Compound  Space group  Functional  Result
Ca6Si2ON  No. 225  r2SCAN meta-GGA  nearest neighbours (Ca–N) 2.35 Å; nearest neighbours (Ca–O) 2.38 Å; nearest neighbours (Ca–Si) 3.35 Å
AlMg2  No. 12  r2SCAN meta-GGA  nearest neighbours (Al–Al) 2.85 Å; nearest neighbours (Mg–Al) 2.94 Å